Computed values

Calculations on a neutral V vacancy in VTaO4 (P2/c) (24-atom cell) with r2SCAN yield a net spin moment of the cell of 3 μB and a largest spin moment on one atom of 0.892 μB. Calculations on a thin (100)-oriented layer of IrPTe (about 10 Å thick (on the ordered crystal's own axes), with Se for the outermost Te) with PBEsol yield a density of states within about 0.2 eV of the Fermi level of 0.458 states/eV per atom.